## intermetallic NbVRu [Cm, No. 8]
LDA results
remark: doubtful: it includes the strain energy of another functional's geometry
energy of mixing from V2Ru and Nb2Ru in the I4/mmm structure: 47.49 meV/atom

## W4Mo2C3Si3 [P3m1]
HSE06 results
volume: 12 Å³ per atom

## AlClIBr [P1, No. 1]
r2SCAN+D3(BJ) results
highest zone-centre vibration of the computed cell: 381.1 cm⁻¹
energy of mixing from AlClBr2 and AlClI2 in the P1 structure: 8.474 meV/atom

## Al2AsP [P-4m2]
HISS results
volume: 21 Å³ per atom